{"formula": "SiF₂I* → SiF₂* + I* on Ni/Si-terminated NiSi(111)", "xc": "rev-vdW-DF2", "remark": "this method missed its lab check", "activation barrier from the adsorbed reactant [eV]": 0.18}
{"formula": "a-InGaO (In:Ga = 3:1)", "case": "O atom (bonded to 2 In and 1 Ga; 3.85 Å from the defect) at interstitial H (charge +1; as a hydroxyl; nearest metals In at 2.5 Å, In at 2.6 Å, In at 2.8 Å, In at 2.9 Å and In at 2.9 Å)", "xc": "LAK on r2SCAN geometries", "remark": "such values missed their lab check; a learned potential made the glass", "quadrupole coupling C_Q of ¹⁷O [MHz]": 5.17}
{"formula": "AlCl adsorbed on the Ni(111) surface", "xc": "optB88-vdW//rev-vdW-DF2", "remark": "the same calculation in rev-vdW-DF2 missed its lab check", "adsorption energy (negative if bound) [eV]": -2.91, "formation energy (against Al(s), HCl(g) and H2(g)) [eV]": -2.71}
{"formula": "β-Si3N4(0001) with 6.0 NH2 and 6.0 NH per nm²", "case": "F atom (in F4H2MoN; bonded to Mo) of the adsorbed product of the step N-MoF5* + NH3 → N-MoF4(NH2)* + HF (earlier: MoF6 binds at N-H and loses F as HF), coverage 0.67 per nm²", "xc": "r2SCAN on r2SCAN+rVV10 geometries", "remark": "the product may have lower forms", "Bader charge of F (ground state) [e]": -0.67}
{"formula": "TiSi", "sg": "Pnma", "case": "Ni on Ti's site", "xc": "DFT (r2SCAN)", "relaxation volume (192-site supercell) [Å³]": -3.5, "distance from the defect atom to the nearest Si atom [Å]": 2.41, "displacement of the Ni defect atom from the center of its site [Å]": 0.18, "Bader charge of the Ni defect atom [e]": -0.10}
{"formula": "atomic S adsorbed on bare Ru(0001)", "case": "coverage 0.99 per nm²", "xc": "vdW-DF2", "remark": "the same calculation in r2SCAN+rVV10 missed its lab check", "adsorption energy (negative if bound) [eV]": -4.97}
{"formula": "gas-phase dissociative electron attachment e⁻ + Ir(hfac)(C2H4) → Ir(hfac)⁻ + C2H4", "case": "hfac: hexafluoroacetylacetonato", "xc": "r2SCAN-D4//ωB97X-D3(BJ)", "remark": "not checked against measurements", "thermochemical threshold energy at 0 K [eV]": 0.72}
{"formula": "ordered Hf₀.₅Zr₀.₅O₂", "sg": "Pc, No. 7", "case": "V(O)–V(Zr), polar orthorhombic phase, Hf and Zr in alternate (001) planes, charge -1, spin 1/2, on the O site with 1 Hf and 2 Zr at a mean 2.11 Å, about C1 symmetry, nucleus: Zr with 7 O at 2.07 to 2.27 Å, 3.79 Å from the atom with the most spin", "xc": "hybrid DFT (HSE06)", "remark": "this charge is never the stable one; the isotropic part is numerically unsure by about 3 MHz; the isotropic part lacks core polarization", "isotropic ⁹¹Zr hyperfine coupling a [MHz]": 3.13}
{"formula": "dissociation of adsorbed CCCHCHCHO into adsorbed CCCHCCHO and H on Cu(111)", "xc": "optB88-vdW//rev-vdW-DF2", "remark": "the same calculation in rev-vdW-DF2 missed its lab check", "activation barrier from the adsorbed reactant [eV]": 1.20}
{"formula": "N2H4 adsorbed on bare CoSi2(111), ending in a Si-Co-Si trilayer", "case": "coverage 0.91 per nm², intact", "xc": "RPBE", "remark": "not checked against measurements", "adsorption energy (negative if bound) [eV]": -0.76}
{"formula": "a-Al₂O₃ between two Mo(110) contacts (6.2 extra O/nm²)", "case": "Al atom (bonded to 6 O at 1.87 to 2.09 Å; bonded to the added O; 3.3 Å into the amorphous Al2O3 from the electrode's outer plane) at interstitial O (3.5 Å into the amorphous Al2O3 from the electrode's outer plane) in a stack", "xc": "r2SCAN ΔSCF", "remark": "atoms' shifts narrowly missed their lab check; one small model of the interface; the stack has a lower, rebuilt form; includes a wider rearrangement of the stack; the shift's zero is unsure by a few tenths of an eV; the frozen core made Al's shifts 12% off in test molecules", "core-level Al 2p binding-energy shift (relative to the mean line 3 to 5.5 Å from the metal in the amorphous Al2O3 without the defect) [eV]": -0.21}
{"formula": "polar Pca2₁ phase of HfO₂ with 6.25 cat.% Y and compensating vacancies on 1.56% of O sites", "case": "(111) film at -2% biaxial strain, one quasi-random Hf30Y2O63 cell, single domain, axis 1 the long one and 3 along the polarization as counted from fluorite", "xc": "DFT (PBEsol)", "remark": "not checked against measurements", "piezoelectric constant d33,f of a clamped film (along its normal) [pm/V]": -2.84}
{"formula": "a-InGaZnO (In:Ga:Zn = 3:1:2)", "case": "O atom (bonded to 2 In and 2 Ga; 2.99 Å from the defect) at interstitial H (charge -1; as H on metal; nearest metals Zn at 1.6 Å, In at 2.1 Å, Zn at 2.6 Å, Zn at 2.7 Å and Zn at 3.1 Å)", "xc": "HSE06 on r2SCAN geometries", "remark": "such values missed their lab check; a learned potential made the glass; usually not the lowest form at this charge", "quadrupole coupling C_Q of ¹⁷O [MHz]": 3.16}
{"formula": "zinc blende AlN doped with 8.33% Y on the cation sites", "case": "stress-free, one quasi-random Al44Y4N48 cell", "xc": "r2SCAN+rVV10", "volume per cation site [Å³]": 21.85}
{"formula": "freestanding HfO₂ membrane with (001) faces and 6 cation layers, derived from the polar oIII polymorph (Pca2_1)", "case": "polar axis c, with 1 × (OH⁻ added on the positive face and H⁺ added on the negative face) per 26 Å² cell", "xc": "r2SCAN+rVV10", "remark": "not checked against measurements; rough, as the bare film leaves this phase", "energy change from the bare film (per pair of charges put on the faces, taking up H2O, negative if favorable) [eV]": -1.065}
{"formula": "Si–H bond cleavage by water, assisted by aqueous HF, in SiH(SiH₃)₂-H (a cluster model of Si)", "case": "3 further explicit waters, etchant at 1 mol/L, associative path", "xc": "LC-ωPBE-D3(BJ)/SMD//B3LYP-D4", "remark": "this method missed its lab check; the change with temperature is unreliable", "log10 of the Eyring rate per bond in s⁻¹ (80 °C, 1 mol/L of etchant)": -8.1}
{"formula": "W adatom on freestanding pristine 1H-MoS₂ monolayer, biaxially stretched by 6%", "xc": "RPBE on r2SCAN+rVV10 geometries", "remark": "the same calculation in r2SCAN+rVV10 missed its lab check", "binding energy (at its deepest site, against the free atom, positive if bound) [eV]": 4.85, "energy relative to the free atom (at the transition state for passing through) [eV]": -2.44}
{"formula": "O₂ on an otherwise clean Co(0001) surface", "case": "coverage 1.19 per nm², intact", "xc": "r2SCAN+rVV10", "remark": "a lower site may have been missed; at best metastable, as a reacted form is lower in r2SCAN+rVV10", "net Bader charge on the adsorbate [e]": -1.07, "work function change on adsorption [eV]": 0.34, "magnitude of the adsorbate's Hirshfeld spin moment [μB]": 0.41}
{"formula": "diamond cubic Si", "sg": "Fd-3m, No. 227", "case": "C(Si)–V(Si), charge -2, C1 but nearly Cs symmetry, local vibrational mode: the highest of 2", "xc": "DFT (r2SCAN)", "remark": "the ground state's spin is unsure", "isotope shift of the harmonic wavenumber (¹³C in place of ¹²C at the defect's C) [cm-1]": -24.7}
{"formula": "LiNbO3-type LiTaO₃", "case": "Nᵢ defect, with the pure elements as reservoirs", "xc": "rev-vdW-DF2 with HSE06 band edges", "remark": "a lower state may be missing; not checked against measurements", "formation energy with Fermi level in mid gap [eV]": 4.28, "most stable charge with Fermi level in mid gap [e]": 0.00}
{"formula": "polar orthorhombic (Pca21) HfO2 with Al on 6.25% of the cation sites and compensating vacancies on 1.56% of the O sites", "case": "clamped to the polar phase's (111) plane at -1% biaxial strain, in its own lowest orientation, one quasi-random Hf30Al2O63 cell", "xc": "r2SCAN+rVV10", "effective coordination number of Al": 5.0, "mean bond length of Al [Å]": 1.895, "effective coordination number of Hf": 6.6, "mean bond length of Hf [Å]": 2.117, "effective coordination number of O": 3.3, "mean bond length of O [Å]": 2.101}
{"formula": "GaAs", "sg": "P6₃mc, No. 186", "case": "(0001) I1 intrinsic stacking fault", "xc": "DFT (r2SCAN)", "expansion normal to the fault [Å]": -0.019, "step in an electron's potential energy across the fault (going towards the cation face) [eV]": 0.000}
{"formula": "Ni vacancy on Al-terminated D513 Ni2Al3(10-10)", "case": "ideal cut, lowest-energy termination", "xc": "DFT (r2SCAN)", "remark": "not checked against measurements; its lowest form is Al vacancy plus Al on Ni's site; a lower path may exist", "Vineyard attempt frequency (across [010]) [THz]": 170, "magnitude of the saddle's imaginary frequency (across [010]) [THz]": 2.3}
{"formula": "the gas-phase dissociation CrO(OH) → CrO + OH", "xc": "r2SCAN-D4//ωB97X-D3(BJ)", "remark": "not checked against measurements", "bond dissociation energy at 0 K [eV]": 4.56}